| crystal | method | remark | result |
|---|---|---|---|
| monolayer α-In2Se3 (tetrahedral In down) on Ta2Se | r²SCAN+rVV10 | - | unrelaxed work of separation 0.330 J/m²; spacing 3.145 Å; work function of the contact 3.766 eV; change of vacuum level on adding the sheet 1.688 eV |
| film of AgGaSe₂(110) on ScVO₄(101) | r²SCAN+rVV10 with HSE06 band edges | - | valence offset (film less substrate) 2.18 eV; conduction offset (film less substrate) -0.57 eV |
| Sc/AlGaAs₂(001) interface | r²SCAN | - | interface energy -2.66 J/m² |
| Pca21 Bi2MoO6(100) on P21/c La2Si2O7(011) | r²SCAN+rVV10 with HSE06 band edges | - | valence offset (film less substrate) 0.21 eV; conduction offset (film less substrate) -3.69 eV |
| Cu₃VSe₄(110) on CdZnTe₂(100) [zincblende (110)] | r²SCAN+rVV10 | - | work of separation 0.51 J/m²; shortest distance across 2.47 Å; interface dipole 0.58 eV |
| crystalline Zr₃NbN₄ on top of a-HfSiO₄, interfacial oxygen 4.5 nm⁻² | r²SCAN | a learned potential made the glass | work function of the parted electrode 4.881 eV |
| VH₂/3C-SiC(110) interface | r²SCAN with HSE06 band edges | this method failed its lab check | electron barrier 0.33 eV; hole barrier 1.89 eV |
| I-4 Cu2ZnSnSe4(100) on P21/c Ca3WO6(001) | r²SCAN+rVV10 with HSE06 band edges | - | valence offset (film less substrate) 2.74 eV; conduction offset (film less substrate) -1.12 eV |